First-principles data

With r²SCAN, we obtain for Sc3MgZn4 (space group I4/mmm) an interband ε2 (0.5 eV) of 107, an interband ε2 (0.75 eV) of 41, an interband ε2 (1 eV) of 29, an interband ε2 (1.25 eV) of 18, an interband ε2 (1.5 eV) of 14 and an interband ε2 (2 eV) of 15.

With r²SCAN, we obtain for ThPa2O6 (space group P-3m1) an interband ε2 (0.5 eV) of 31, an interband ε2 (0.75 eV) of 18, an interband ε2 (1 eV) of 4.9, an interband ε2 (1.25 eV) of 3.6, an interband ε2 (1.5 eV) of 2.9 and an interband ε2 (2 eV) of 1.6.

Calculations on ZrPo (space group P63/mmc) with r²SCAN yield an interband ε2 (0.5 eV) of 53, an interband ε2 (0.75 eV) of 45, an interband ε2 (1 eV) of 37, an interband ε2 (1.25 eV) of 30, an interband ε2 (1.5 eV) of 23 and an interband ε2 (2 eV) of 20.

With r²SCAN, we obtain for Zr2Zn2Sn (space group Cmmm) an interband ε2 (3 eV) of 16 and an interband ε2 (5 eV) of 10.